DFT results

[PBEsol, from the optical spectrum] orthorhombic LiSr3Tl (Cmcm), wavelength: 555, thickness: 200: plasma energy of the free electrons = 2.31 eV
[r²SCAN] orthorhombic InTi2V (Cmcm) (remark: the magnetic order is undecided): largest atomic moment = 1.98 μB, magnetisation = 0.31 T, size of the spin polarisation at Fermi level = 48 %, lead of parallel spins over the best other order = -1 meV per magnetic atom
[r2SCAN+U] monoclinic NiO4Te (P21/c): calculated Kane energy of the transition across the least direct gap = 0.00 eV, calculated height of the onset of absorption above the band gap = 0.63 eV, birefringence at 589 nm = 0.068, refractive index at 589 nm = 2.31
[r2SCAN+U] monoclinic MnO6Pr2Zr (P21/c): free path beyond which half of the heat is carried at 300 K by the Boltzmann equation in r2SCAN+U = 38.0 nm, share of the heat-carrying phonons' scattering that is by four-phonon collisions at 300 K by the Boltzmann equation in r2SCAN+U = 9.0 %
[Boltzmann equation in r2SCAN, with W's mass set to 127.6] rhombohedral Gd6O12W (R-3), temperature: 300, mass of: W, mass: 127.6 (remark: without scattering by spins): lattice thermal conductivity along b at 300 K by the Boltzmann equation in r2SCAN, with one element's mass changed = 3.59 W/(m K), lattice thermal conductivity along c at 300 K by the Boltzmann equation in r2SCAN, with one element's mass changed = 4.68 W/(m K)
[r2SCAN's bands fitted to HSE06's (with spin-orbit coupling)] tetragonal MgN2Zr (I41/amd): band gap of the bands used, in HSE06 with spin-orbit coupling = 1.57 eV
[r2SCAN+rVV10] Cu2MgSiSe3S (Cm), (010) surface: surface energy = 0.75 J/m²
[r²SCAN] In2AsP (P-4m2): electron-phonon coupling λ with 0.05 holes per atom in r2SCAN = 0.183, logarithmic mean energy of the phonons that couple with 0.05 holes per atom in r2SCAN = 13.0 meV, superconducting temperature by anisotropic theory with 0.05 holes per atom in r2SCAN = 0.0 K, superconducting temperature with 0.05 holes per atom in r2SCAN = 0.0 K
[r2SCAN, from the Fermi surface] α-niobium hemicarbide (Pnma): mean plasma frequency = 2.26 eV
[HSE] InV2Cl6 (P-31m): calculated least direct gap = 0.88 eV
[HSE] monoclinic AsLaO3 (P21/m): calculated least direct gap = 3.97 eV, density = 6.16 g/cm³, energy above competing phases = 13 meV/atom
[PBEsol, on the structure from r2SCAN+U] alpha-bismuth iron oxide: electronic permittivity in PBEsol = 12.59
[HSE] cubic Mg6O8V (Fm-3m): calculated least direct gap = 2.95 eV
[r²SCAN] TbPdCu4 (F-43m) (remark: 4f moments left out): magnetic moment = 0.00 μB per atom
[HSE] tetragonal ordered Cd0.75Zn0.25Se (I-42m), wavelength: 193: refractive index at 193 nm on HSE06's bands = 2.59, birefringence at 193 nm on HSE06's bands = 0.009
[r²SCAN] hexagonal FeSn2Zr6 (P-62m): largest atomic moment = 1.81 μB, magnetisation = 0.00 T, size of the spin polarisation at Fermi level = 0.00 %, lead of parallel spins over the best other order = -5 meV per magnetic atom
[HSE] rhombohedral Ge5Te6 (R-3m): calculated band gap = 0.00 eV
[r²SCAN] MnCo3Ga4 (P4/mmm): density = 8.70 g/cm³, energy above competing phases = 39 meV/atom, cohesive energy = 3.78 eV/atom, states at Fermi level = 0.36 per eV per atom
[r2SCAN+U] trigonal MnO6SeSr (P312): calculated least direct gap = 2.94 eV, calculated band gap with spin-orbit coupling = 2.89 eV
[r2SCAN+rVV10] monoclinic caesium trivanadate (CsV3O8) (P21/m): shear modulus = 21 GPa, Young's modulus = 53 GPa
[r2SCAN+rVV10] monoclinic Br2ClINb(100) surface (C2/m): surface energy = 0.14 J/m²
[DD-RSH-CAM with spin-orbit coupling] cubic AlF6LiRb2 (Fm-3m): calculated band gap = 14.24 eV
[HSE06, intrinsic part, bands filled at 300 K] CsCl-type AuLu: spin Hall conductivity in HSE06 = 294 ħ/e S/cm, spin Hall conductivity in HSE06 with the spin along its own flow = 0 ħ/e S/cm
[perturbation theory (r2SCAN)] trigonal CdMg5O6 (P-3m1), temperature: 900, bands: hse06, carriers: electrons, doping: 19: electronic permittivity, as AMSET was given it = 3.4